With PET-OMAD-S (machine-learned potential), we obtain for Pt$_{7}$Cu$_{4}$ (P-1) a bulk modulus of 218 GPa.